{"formula": "NaCuTiS3 (110) surface", "sg": "#62", "xc": "r2SCAN meta-GGA", "surface energy σ [J m-2]": 0.46}
{"formula": "GaAl4Sb5", "sg": "Imm2", "case": "(100) surface", "xc": "r2SCAN meta-GGA", "surface energy σ [J m-2]": 0.64}
{"formula": "InSnTe2", "sg": "R-3m", "case": "(11-26) surface", "xc": "r2SCAN+rVV10", "surface energy σ [J m-2]": 0.39}
{"formula": "NaHf3N4 (201) surface", "sg": "#12", "xc": "r2SCAN meta-GGA", "surface energy σ [J m-2]": 1.41}
{"formula": "Ti2VPd (331) surface", "sg": "#225", "xc": "r2SCAN meta-GGA", "surface energy σ [J m-2]": 2.12}
{"formula": "Lu8Y7TiO18(O2)7 (1-11) surface", "sg": "#1", "xc": "r2SCAN meta-GGA", "surface energy σ [J m-2]": 1.07}
{"formula": "AgPt5S8", "sg": "F-43m", "case": "(311) surface", "xc": "r2SCAN meta-GGA", "surface energy σ [J m-2]": 0.65}
{"formula": "Zr3Mn2Ni4 (001) surface", "sg": "#2", "xc": "r2SCAN meta-GGA", "surface energy σ [J m-2]": 2.05}
{"formula": "BiNbO4", "sg": "Pnna", "case": "(121) surface", "xc": "r2SCAN meta-GGA", "surface energy σ [J m-2]": 0.72}
{"formula": "TiGe2O6 (100) surface", "sg": "#15", "xc": "r2SCAN meta-GGA", "surface energy σ [J m-2]": 0.66}
{"formula": "LiNdSn2O6 (100) surface", "sg": "#26", "xc": "r2SCAN meta-GGA", "surface energy σ [J m-2]": 1.47}
{"formula": "AgCdGaTe3 (110) surface", "sg": "#20", "xc": "r2SCAN+rVV10", "surface energy σ [J m-2]": 0.36}
{"formula": "Mg3TiO4", "sg": "Pm-3m", "case": "(211) surface", "xc": "r2SCAN meta-GGA", "surface energy σ [J m-2]": 1.15}
{"formula": "LaAl11 (110) surface", "sg": "#141", "xc": "r2SCAN meta-GGA", "surface energy σ [J m-2]": 0.93}
{"formula": "TlScS2 (0001) surface", "sg": "#194", "xc": "r2SCAN meta-GGA", "surface energy σ [J m-2]": 0.17}
{"formula": "ordered Hg0.5Cd0.5S (110) surface", "sg": "#122", "xc": "r2SCAN+rVV10", "surface energy σ [J m-2]": 0.46}
{"formula": "HgZnS2", "sg": "R3m", "case": "(10-14) surface", "xc": "r2SCAN meta-GGA", "surface energy σ [J m-2]": 0.38}
{"formula": "B2 ScZn (110) surface", "xc": "r2SCAN meta-GGA", "surface energy σ [J m-2]": 1.45}
{"formula": "SrNi2Sb2", "sg": "I4/mmm", "case": "(116) surface, no spin", "xc": "r2SCAN+rVV10", "surface energy σ [J m-2]": 0.85}
{"formula": "CoIn3Al8Sb12", "sg": "P1", "case": "(1-11) surface", "xc": "r2SCAN+rVV10", "surface energy σ [J m-2]": 0.80}
{"formula": "Zr3SnN2 (10-11) surface", "sg": "#194", "xc": "r2SCAN meta-GGA", "surface energy σ [J m-2]": 1.59}
{"formula": "HfWRe (010) surface", "sg": "#74", "xc": "r2SCAN meta-GGA", "surface energy σ [J m-2]": 3.23}
{"formula": "LaNd3Ga4O12", "sg": "Pm", "case": "(121) surface", "xc": "r2SCAN meta-GGA", "surface energy σ [J m-2]": 1.33}
{"formula": "A15 Mo3Ir (210) surface", "xc": "GGA-PBEsol", "surface energy σ [J m-2]": 3.15}
{"formula": "ScSn7O16 (100) surface", "sg": "#71", "xc": "r2SCAN meta-GGA", "surface energy σ [J m-2]": 1.24}
{"formula": "TiGeSb (113) surface", "sg": "#129", "xc": "r2SCAN meta-GGA", "surface energy σ [J m-2]": 1.12}
{"formula": "RbBiSiS4 (10-2) surface", "sg": "#14", "xc": "r2SCAN meta-GGA", "surface energy σ [J m-2]": 0.17}
{"formula": "Zr6C2O (101) surface", "sg": "#58", "xc": "r2SCAN meta-GGA", "surface energy σ [J m-2]": 2.13}
{"formula": "La3AlS6", "sg": "Cmc21", "case": "(221) surface", "xc": "r2SCAN meta-GGA", "surface energy σ [J m-2]": 0.58}
{"formula": "Nb6IrGa (111) surface", "sg": "#200", "xc": "r2SCAN meta-GGA", "surface energy σ [J m-2]": 2.44}
{"formula": "MgOsO4", "sg": "P21/c", "case": "(11-1) surface", "xc": "r2SCAN meta-GGA", "surface energy σ [J m-2]": 0.76}
{"formula": "YPtGa (101) surface", "sg": "#62", "xc": "r2SCAN meta-GGA", "surface energy σ [J m-2]": 1.23}